Calculated properties

Q: What does OFR2 give for Cu2 In1 Sb2 Sn1 in R3m, No. 160 (remark: doubtful: it relaxed to a cell whose proportions differ from the given one's by over 8%)?
A: The volume is 22 Å³/atom.

Q: What does r2SCAN give for Al3 Au1 Ru2 in P4/mmm, No. 123 (in the unit cell of Ru2CuAl3)?
A: The ab-plane electron-phonon resistivity at 300 K is 4.732 μΩ-cm, the ρc (phonon-limited, 300 K) is 6.714 μΩ-cm and the electronic mean free path ℓ at 300 K is 32.13 nm.